Simulation summary

Crystal; Space group; System; Functional; Remark; Result
MnTiF6; P-1; -3% biaxial strain in the (010) plane; BLYP; -; largest local magnetic moment (spin contribution) 4.495 μ_B
Rb2CaMn2Te4; C2/m; -; r2SCAN; -; largest local magnetic moment (spin contribution) 4.301 μ_B
InZnVF6; P312; spins alternating (10-10) planes; HSE06; -; largest local magnetic moment (spin contribution) 1.875 μ_B
cubic SnCr₄S₈; F-43m; ferromagnetic alignment; r2SCAN-L; -; largest local magnetic moment (spin contribution) 2.927 μ_B
monoclinic VAg₃F₇; Cm; -; HSE06; -; largest local magnetic moment (spin contribution) 0.967 μ_B
triclinic Ge₈H₂₄N₆NiO₄; P-1; -; HSE06; -; largest local magnetic moment (spin contribution) 1.690 μ_B
cubic InCoZrMg; F-43m; lattice parameters set to MgZrIrIn values; LDA; doubtful; "largest local magnetic moment (spin contribution) 0.000 μ_B; second-order elastic constant C11 127.8 GPa; second-order elastic constant C12 77.17 GPa"
BaAgCrTe3; P21/m; spins ferromagnetic; HSE03; -; largest local magnetic moment (spin contribution) 3.441 μ_B